| formula | space group | system | functional | average bond length from W to its 4 closest atoms [angstrom] | average bond length from Mo to its 4 closest atoms [angstrom] |
|---|---|---|---|---|---|
| Ba2MoWO8 | P2/c | 2 + 2 superlattice | HSE06 | 1.783 | 1.762 |